## triclinic cupric tungstate(110) slab, 10.3-Å-thick slab
PBEsol results
remark: not the ground state; doubtful: two programs disagree under PBEsol
total magnetic moment per atom: 0.17 μB per atom

## Ru<sub>3</sub>Ir<sub>2</sub>Co(10-10) slab [P-3m1], 4.6-Å-thick slab
r2SCAN+rVV10 results
total magnetic moment per atom: 0.64 μB per atom